DFT results

## CsCl-type RuAl, (001) in-plane biaxial strain of +1.2%
MACE-MPA-0 (machine-learned potential) results
total energy per atom referenced to zero strain: 4.780 meV atom⁻¹
mean biaxial stress (tension positive): 4.600 GPa

## GaAl3B2As6 (Cm), -1.5% biaxial strain in the (001) plane, other dimensions held
PET-OMat-S (machine-learned potential) results
total energy per atom referenced to zero strain: 5.362 meV atom⁻¹
mean biaxial stress (tension positive): -2.964 GPa

## 1T-HfS2 (P-3m1), +2% uniaxial strain along [1-100], other dimensions held
r²SCAN+D3(BJ)-ATM results
total energy per atom referenced to zero strain: 4.125 meV atom⁻¹
stress along the uniaxial loading direction (positive for tension): 2.886 GPa

## BaMg2Bi2 (P-3m1), +3% biaxial strain in the (0001) plane, other dimensions held
r²SCAN+rVV10 results
total energy per atom referenced to zero strain: 15.98 meV atom⁻¹
mean biaxial stress (tension positive): 2.348 GPa

## wurtzite HgTe (P63mc), +1.5% biaxial strain in the (11-20) plane, other dimensions held
DFT-PBEsol results
total energy per atom referenced to zero strain: 4.358 meV atom⁻¹
mean biaxial stress (tension positive): 1.266 GPa

## KCaCO3F (P-6m2), -2% biaxial strain in the (0001) plane
DFT-r2SCAN results
total energy per atom referenced to zero strain: 5.980 meV atom⁻¹
mean biaxial stress (tension positive): -3.080 GPa

## LaYO₃ (P3m1), (0001) in-plane biaxial strain of +2.4%, no out-of-plane cell relaxation
PET-OMat-S (machine-learned potential) results
total energy per atom referenced to zero strain: 17.08 meV atom⁻¹
mean biaxial stress (tension positive): 7.030 GPa

## Hf₃ZrO₈ (Amm2), (100) in-plane biaxial strain of +0.8%
DFT-r2SCAN results
total energy per atom referenced to zero strain: 1.079 meV atom⁻¹
mean biaxial stress (tension positive): 2.299 GPa

## ZnIn5 (R32), +1% biaxial strain in the (0001) plane, other dimensions held
MACE-MPA-0 (machine-learned potential) results
total energy per atom referenced to zero strain: 1.155 meV atom⁻¹
mean biaxial stress (tension positive): 0.690 GPa

## Fe₄Ni (Fmmm), (001) in-plane biaxial strain of +1%
EAM (force field) results
total energy per atom referenced to zero strain: 2.198 meV atom⁻¹
mean biaxial stress (tension positive): 2.950 GPa

## Si₂N₂O (Cmc2₁), uniaxial strain ∥ [001]: +1%
PBEsol+D3 results
total energy per atom referenced to zero strain: 0.945 meV atom⁻¹
stress along the uniaxial loading direction (positive for tension): 2.940 GPa

## spinel CoCr₂O₄ (Fd-3m), (001) in-plane biaxial strain of -2.4%
rigid-ion Morse (force field) results
total energy per atom referenced to zero strain: 9.238 meV atom⁻¹
mean biaxial stress (tension positive): -6.051 GPa

## hexagonal close-packed Mg, +2.25% [11-20] uniaxial strain, lateral dimensions fixed
DFT (LDA) results
remark: doubtful
total energy per atom referenced to zero strain: 1.357 meV atom⁻¹

## ScGaAlInO₆ (R3), +1.5% [0001] uniaxial strain, lateral dimensions fixed
SevenNet-0+D3(BJ) (machine-learned potential) results
total energy per atom referenced to zero strain: 1.945 meV atom⁻¹
stress along the uniaxial loading direction (positive for tension): 3.869 GPa

## Hf₃W₃Ga₂ (R32), (0001) in-plane biaxial strain of +1%
PET-OMat-S (machine-learned potential) results
total energy per atom referenced to zero strain: 1.476 meV atom⁻¹
mean biaxial stress (tension positive): 1.442 GPa

## CeB₃C₃ (R3m), (0001) in-plane biaxial strain of -3%
DFT-PBEsol results
total energy per atom referenced to zero strain: 10.62 meV atom⁻¹
mean biaxial stress (tension positive): -6.671 GPa

## Ge₃Si₅ (Cmm2), uniaxial strain ∥ [010]: +1.6%
GFN1-xTB (tight binding) results
total energy per atom referenced to zero strain: 1.912 meV atom⁻¹
stress along the uniaxial loading direction (positive for tension): 1.666 GPa

## W₃Mo₂ (C2/m), (001) in-plane biaxial strain of +1.6%
EAM (force field) results
total energy per atom referenced to zero strain: 12.85 meV atom⁻¹
mean biaxial stress (tension positive): 7.941 GPa

## CaZn₂P₂ (P-3m1), (11-20) in-plane biaxial strain of +0.75%
PET-OMAD-S+D3(BJ) (machine-learned potential) results
total energy per atom referenced to zero strain: 0.989 meV atom⁻¹
mean biaxial stress (tension positive): 1.181 GPa

## SnGe2SiO8 (Pmmm), +1% uniaxial strain along [010]
MACE-MPA-0+D3(BJ) (machine-learned potential) results
total energy per atom referenced to zero strain: 1.214 meV atom⁻¹
stress along the uniaxial loading direction (positive for tension): 3.905 GPa

## Ag2Cu2Al (R3m), +3.6% uniaxial strain along [0001]
DFT-PBEsol results
total energy per atom referenced to zero strain: 7.522 meV atom⁻¹

## InGaAlSb₃ (P3m1), uniaxial strain ∥ [1-100]: -1%
PET-MAD-S 1.6+D3(BJ) (machine-learned potential) results
total energy per atom referenced to zero strain: 0.658 meV atom⁻¹
stress along the uniaxial loading direction (positive for tension): -0.669 GPa

## La₂Zr₂O₇ (Fd-3m), uniaxial strain ∥ [001]: -1.6%
PET-OMAD-S (machine-learned potential) results
total energy per atom referenced to zero strain: 1.636 meV atom⁻¹
stress along the uniaxial loading direction (positive for tension): -2.392 GPa

## hcp Lu, (0001) in-plane biaxial strain of +3%, no out-of-plane cell relaxation
PET-OMAD-S (machine-learned potential) results
total energy per atom referenced to zero strain: 17.10 meV atom⁻¹
mean biaxial stress (tension positive): 3.178 GPa